Calculated properties

compound & space group & functional & absorption cross section per particle volume (C$_{abs}$/V) for a small sphere immersed in water, 400 to 700 nm [μm²/μm³] & absorption cross section per particle volume (C$_{abs}$/V) for a small sphere immersed in water, 700 to 1350 nm [μm²/μm³] \\
\hline
Cu$_3$Al & #59 & r²SCAN & 28 & 1.6 \\
Ti$_5$MoZn$_2$ & #139 & r²SCAN & 13 & 5.4 \\
NiPdSn$_4$ & #123 & r²SCAN & 13 & 5.0 \\
Ca2TiRh5B2 & P4/mbm & r²SCAN & 13 & 6.8 \\
YAuIn$_2$ & #123 & r²SCAN & 15 & 4.1 \\
Sc$_3$Ge$_2$S & #71 & r²SCAN & 18 & 8.5 \\
Hf$_5$TaRh$_4$ & #123 & r²SCAN & 20 & 4.7 \\
PtCu$_2$Au & #123 & r²SCAN & 19 & 4.7 \\
CaAuIn & P63/mmc & r²SCAN & 29 & 5.7 \\
DyAgPb & #186 & r²SCAN & 12 & 2.8 \\
Ba$_2$Pt$_4$InGe$_3$ & #115 & r²SCAN & 26 & 6.2 \\
filled skutterudite SrRu$_4$P$_{12}$ & - & r²SCAN & 4.0 & 5.3 \\
Y$_3$Pd$_3$Zn & #63 & r²SCAN & 28 & 5.3 \\
La$_6$Ru$_2$In & #12 & r²SCAN & 14 & 5.0 \\
Y4AuBiSe2 & P2/m & r2SCAN+rVV10 & 19 & 11 \\
RhPtSn$_2$ & #26 & r²SCAN & 13 & 4.2 \\
La$_2$PtGa$_8$ & #123 & r²SCAN & 14 & 3.9 \\
Ca$_2$MgSi$_2$ & #12 & r²SCAN & 10 & 2.9 \\
Sr$_2$CaPt$_4$In$_3$ & #115 & r²SCAN & 28 & 6.9 \\
Sr$_2$Rh$_2$Ge & #43 & r²SCAN & 19 & 6.5 \\
Pd$_2$Pt$_2$Au$_3$ & #12 & r²SCAN & 18 & 3.5 \\
ZrCu4In & F-43m & r²SCAN & 16 & 2.2 \\
Y$_2$PdSi$_3$ & #69 & r²SCAN & 13 & 6.1 \\
Tl$_2$RhBr$_6$ & #225 & r2SCAN+rVV10 & 7.6 & 1.1 \\